First-principles data

## K3PbMn2F9 (space group P-3m1)
HSE results
calculated lowest direct bandgap: 4.64 eV
calculated band gap in the presence of spin-orbit coupling: 4.21 eV

## monoclinic SrYb2(PO4)2·2H2O (space group C2/m)
r²SCAN results
atomic volume: 11.4 A^3/atom

## hexagonal Cu3Pt2Sr (space group P6/mmm)
r²SCAN results
average partial charge on strontium by Bader partitioning: 1.40 e
average partial charge on platinum by Bader partitioning: -0.82 e
average partial charge on copper by Bader partitioning: 0.08 e

## rhombohedral PtLa8Se4S3 (space group R-3m)
r2SCAN+rVV10 results
band center ε_4p − E_F of occupied Se states: -4.25 eV
S 3p electron count per atom (filled states): 4.5
band center ε_3p − E_F of occupied S states: -4.61 eV

## NbMn3Rh4 (space group P4/mmm)
r²SCAN results
⟨V_Bader⟩(Nb): 12.4 Å³
⟨V_Bader⟩(Mn): 10.8 Å³
⟨V_Bader⟩(Rh): 18.0 Å³

## orthorhombic AlMg5La6 (space group Cmmm)
r²SCAN results
La 5d partial density of states at the Fermi level per eV per La atom: 1.38
La 4f partial density of states at the Fermi level per eV per La atom: 0.13
Al 3p partial density of states at the Fermi level per eV per Al atom: 0.71

## CuVTe2 (space group P21/m)
r²SCAN results
remark: metallic, and in good metals electrons carry most of the heat
Pugh ratio (K/G): 1.63
speed of sound (longitudinal): 3.91 km s⁻¹
speed of sound (transverse waves): 2.27 km s⁻¹
Debye sound velocity v_D: 2.52 km s⁻¹
Debye temp.: 264 K
κ_L,min: 0.58 W/mK

## Lu2MnO2Se2 (space group P-4m2)
r²SCAN results
energy separation to the next valence band of the same spin: 0.20 eV

## rhombohedral Y3CaSr3Te8 (space group R-3m)
r2SCAN+rVV10 results
Sr 4d partial density of states at the Fermi level per eV per Sr atom: 0.31
Ca 3d partial density of states at the Fermi level per eV per Ca atom: 0.066
Y 4d partial density of states at the Fermi level per eV per Y atom: 0.70
Te 5s partial density of states at the Fermi level per eV per Te atom: 0.001
Te 5p partial density of states at the Fermi level per eV per Te atom: 0.028

## orthorhombic Pb5Sc6 (space group Ibam)
r²SCAN results
imaginary part of the dielectric constant due to interband transitions at 3 eV: 14
imaginary part of the dielectric constant due to interband transitions at 5 eV: 10

## rhombohedral BaMg2As2O8 (space group R-3)
r2SCAN shifted to the HSE06 gap results
direct optical absorption onset E_onset at 1 μm⁻¹: 6.36 eV
calculated absorption onset relative to the band gap: 0.61 eV
direct optical absorption onset E_onset at 10 μm⁻¹: 6.71 eV
direct absorption coefficient at 589 nm: 0.00 per μm
ideal solar cell efficiency for a 0.5 μm thick absorber with direct absorption only: 0.0 %

## triclinic Na5H29I2O24 (space group P-1)
r2SCAN+rVV10 results
atomic volume: 9.4 A^3/atom

## orthorhombic Ga3PdCe (space group Cmcm)
r²SCAN results
largest magnetic moment from the spin density integrated over an atomic sphere: 0.99 μB

## orthorhombic Cu3LaGe (space group Cmcm)
r²SCAN results
average partial charge on lanthanum by Bader partitioning: 1.56 e
average partial charge on copper by Bader partitioning: -0.29 e
average partial charge on germanium by Bader partitioning: -0.70 e

## tetragonal BeSr2Si2O7 (space group P-421m)
r²SCAN results
atomic volume: 12.5 A^3/atom

## monoclinic OsSr2LiN4 (space group P21/m)
r²SCAN results
average partial charge on lithium by Bader partitioning: 0.88 e
average partial charge on strontium by Bader partitioning: 1.51 e
average partial charge on osmium by Bader partitioning: 1.78 e
average partial charge on nitrogen by Bader partitioning: -1.42 e

## Sc3Mg2Cu2 (space group Cmmm)
r²SCAN results
plasma energy ħω_p: 3.87 eV
rms Fermi velocity ⟨v_F²⟩^(1/2): 3.56 ×10⁵ m/s
ρλ: 12.7 ×10⁻¹⁶ Ω m²
ω_p,min: 2.86 eV
largest principal value of ω_p: 4.39 eV
ρ × λ (best axis): 9.95 ×10⁻¹⁶ Ω m²

## monoclinic Al9Fe3La2 (space group C2/c)
r²SCAN results
density of states at the Fermi energy: 0.48 per eV per atom

## tetragonal PtPd4MnAs (space group P4/mmm)
r²SCAN results
density of states at the Fermi energy: 0.26 per eV per atom

## monoclinic Cd2Rb3O4 (space group C2/m)
r²SCAN results
atomic volume: 21.4 A^3/atom

## monoclinic Pd8Sb2As (space group C2/m)
r²SCAN results
average partial charge on palladium by Bader partitioning: -0.17 e
average partial charge on antimony by Bader partitioning: 0.61 e
average partial charge on arsenic by Bader partitioning: 0.16 e

## La6RuRh2Pt (space group R3), 99Ru Mössbauer spectrum
r²SCAN results
isomer shift (IS) at the Ru site relative to Ru metal: 0.26 mm/s
Ru quadrupole coupling constant: -0.36 mm/s
principal EFG component V_zz at the Ru site: -4.65 ×10²¹ V/m²
asymmetry parameter of the electric field gradient at Ru: 0.00

## trigonal Y2PbI2 (space group P-3m1)
r2SCAN+rVV10 results
principal EFG component V_zz at the Pb site: 0.93 ×10²¹ V/m²
asymmetry parameter of the electric field gradient at Pb: 0.00
principal EFG component V_zz at the Y site: 0.48 ×10²¹ V/m²
asymmetry parameter of the electric field gradient at Y: 0.00
principal EFG component V_zz at the I site: -3.00 ×10²¹ V/m²
asymmetry parameter of the electric field gradient at I: 0.00

## La8P3Te4S (space group R-3m)
r2SCAN+rVV10 results
formation energy: -1.98 eV/atom

## tetragonal Ir5Sc3B2 (space group P4/mbm)
r²SCAN results
D(E_F) with spin-orbit interaction: 0.13 per eV per atom
atomization energy per atom with SOC: 6.58 eV/atom

## monoclinic CdTlIBr2 (space group P21/m)
r2SCAN shifted to the HSE06 gap + SOC results
direct optical absorption onset E_onset at 1 μm⁻¹: 3.64 eV
calculated absorption onset relative to the band gap: 0.50 eV
direct optical absorption onset E_onset at 10 μm⁻¹: 3.88 eV
direct absorption coefficient at 589 nm: 0.00 per μm
ideal solar cell efficiency for a 0.5 μm thick absorber with direct absorption only: 1.0 %

## orthorhombic Zn2MoHf2 (space group Cmmm)
r²SCAN results
density of states at the Fermi energy: 0.73 per eV per atom

## rhombohedral TiKS2 (space group R3m)
r²SCAN results
Ti 3d partial density of states at the Fermi level per eV per Ti atom: 0.96
S 3p partial density of states at the Fermi level per eV per S atom: 0.076

## monoclinic Ag7S2F2 (space group C2/m)
r²SCAN results
Ag 4d electron count per atom (filled states): 9.8
band center ε_4d − E_F of occupied Ag states: -3.83 eV
S 3p electron count per atom (filled states): 4.9
band center ε_3p − E_F of occupied S states: -3.75 eV
F 2p electron count per atom (filled states): 5.7
band center ε_2p − E_F of occupied F states: -3.66 eV

## orthorhombic NbTl2CsSe4 (space group I222)
r2SCAN+rVV10 shifted to the HSE06 gap results
calculated absorption onset relative to the band gap: 0.47 eV
direct optical absorption onset E_onset at 10 μm⁻¹: 1.89 eV
direct absorption coefficient at 589 nm: 17 per μm
ideal solar cell efficiency for a 0.5 μm thick absorber with direct absorption only: 3.5 %

## BaCaReN3 (space group P63/mmc)
HSE results
calculated bandgap energy: 3.31 eV

## tetragonal AlAuBaGe2 (space group I4mm)
r²SCAN results
remark: metallic, and in good metals electrons carry most of the heat
electronic thermal conductivity κ_e at 300 K estimated using the Wiedemann-Franz law: 48 W/mK
Pugh ratio (K/G): 1.91
speed of sound (longitudinal): 4.00 km s⁻¹
speed of sound (transverse waves): 2.22 km s⁻¹
Debye sound velocity v_D: 2.47 km s⁻¹
Debye temp.: 260 K
κ_L,min: 0.59 W/mK